Simulation summary

An O atom (of a hydroxyl; neighbours In at 2.15 Å (which has 6 O), In at 2.25 Å (6 O), In at 2.51 Å (6 O); H at 0.991 Å; 0.99 Å from the defect) at interstitial H (charge +1; as a hydroxyl; nearest metals In at 2.5 Å, In at 2.7 Å, Ga at 2.7 Å, Ga at 2.9 Å and In at 3.1 Å) in a-InGaZnO<sub>4</sub> was studied in r²SCAN with a full core hole (remark: such values missed their lab check; a learned potential made the glass), where its shift of the onset of the O K-edge absorption (relative to the same atom without the defect) equals 2.20 eV and its shift of the centroid of the O K-edge absorption (relative to the same atom without the defect) equals 1.08 eV.